Simulation summary

formula; space group; system; functional; remark; result
Ge (germanium); P63/mmc, No. 194; substitutional vanadium atom occupying the germanium site at the (0001) stacking fault of type I3 (T2), q = +1; DFT-r2SCAN; the charge may not stay on the guest; "μ(V) at the nearest site to the fault plane 2.06 μ_B; μ(V) far from the fault 2.06 μ_B"
Rh(C2H4)2Cp adsorbed on Rh(111); -; -; r2SCAN+rVV10//rev-vdW-DF2; "the same calculation in rev-vdW-DF2 missed its lab check on binding energies; the slab's lower magnetic state isn't used"; "G_ads (harmonic), 10 Pa, 200 °C -0.47 eV; G_ads (harmonic), 10 Pa, 300 °C -0.19 eV; G_ads (harmonic), 10 Pa, 400 °C 0.07 eV"
fragmentation pathway [C2F5COF]⁺ → CF2CF2CFO + [F]⁺ (gas phase); -; parent molecule: pentafluoropropionyl fluoride; ωB97M-V//ωB97X-D3(BJ); not checked against measurements; fragmentation energy at 0 K 10.74 eV
bare W(110) substrate; -; ordered monolayer of the sulfonic acid C10H5F17O3S (R-SO3H → RSO3* + ½ H2, R = 1H,1H,2H,2H-perfluorodecyl), areal density 2.36 nm⁻², 1-molecule supercell; r2SCAN+rVV10 on rev-vdW-DF2 geometries; "this kind of calculation missed its lab check; such changes were mostly too negative"; work function shift ΔΦ on coating -1.87 eV
alpha-quartz silicon(IV) oxide; -; pair made of Sn at the Si position and an O vacancy, charge +1, spin 1/2, about C1 symmetry, nucleus: O with 1 Si at 1.60 Å and 1 Sn at 1.95 Å, 1.95 Å from the atom with the most spin; DFT-HSE06; this charge is never the stable one; "isotropic ¹⁷O HFCC -24.3 MHz; b(¹⁷O) in A∥ = a + 2b -21.7 MHz; C_Q(¹⁷O) -5.38 MHz; η_Q 0.75; N↑ − N↓ in the atom's Voronoi cell 0.120 electrons; s-orbital spin population in the atom's PAW sphere 0.004 electrons"
gaseous ReOF4⁻; -; anion of: tetrafluorooxorhenium; ωB97M-V//ωB97X-D3(BJ); -; multiplicity of the most stable spin state 1
an O vacancy near the interface of amorphous HfO2 on amorphous InGaZn4O7; -; 6.6 Å into the amorphous InGaZn4O7 from interface 2, total charge +1, reaction: H in the O vacancy → the vacancy + H on a nearby anion; HISS; "one path at one site in one model; an end point may not be fully relaxed; the path dips below its start; the products have a lower arrangement; not checked against measurements"; E_FS − E_IS 0.37 eV
the gas-phase dissociative ionization e⁻ + WCl5(NEtMe) → WCl4(NEtMe)⁺ + Cl + 2 e⁻; -; -; r2SCAN-D4//ωB97X-D3(BJ); not checked against measurements; 0 K thermochemical limit for the reaction 9.96 eV
polar orthorhombic (Pca21) ZrO2 with La on 6.25% of the cation sites and compensating vacancies on 1.56% of the O sites; -; stress-free, one quasi-random Zr30La2O63 cell, uniform polarization reversal with oxygen crossing the cation planes, through Pbcm; r2SCAN+rVV10; "this method missed its lab check; real films switch at far lower fields"; "homogeneous-switching coercive field from the path's steepest slope, forward 14.3 MV/cm; E_c,int from the path's maximum slope, backward direction 13.7 MV/cm"
AlN(0001) surface with 75% of the surface Al sites terminated by NH2 and 25% by NH3; -; "band of the antisymmetric deformation of NH3 bonded to Al (mixed with the scissor of NH2 bonded to Al; 7 modes per cell), cell area 1.0 nm²"; r2SCAN+rVV10; the slab has an unscreened polarization field; participation of the named motion in the band 80 %
pristine RuAl(110); -; "C atom (bonded to O and Cr; one of 2 alike) of intact adsorbed Cr(CO)6, adsorbed at an areal density of 1.00/nm²"; r2SCAN on r2SCAN+rVV10 geometries; at best metastable, as a reacted form is lower; "ground-state QTAIM charge of C 0.95 e; q_Bader(C) with the core hole (hole charge included) 0.29 e; core-hole-induced increase in the adsorbate's Bader electron count (overestimates CT) 0.93"
a-GaZnO (Ga:Zn = 1:2); -; "Zn atom (bonded to 4 O; 3.89 Å from the defect) at an O vacancy (charge 0; the missing O was bonded to 2 Ga and 1 Zn; nearest metals Ga at 1.5 Å, Ga at 1.6 Å, Zn at 2.0 Å, Zn at 2.7 Å and Zn at 3.6 Å)"; LAK on r2SCAN geometries; "such values missed their lab check; a learned potential made the glass"; ⁶⁷Zn C_Q 12.4 MHz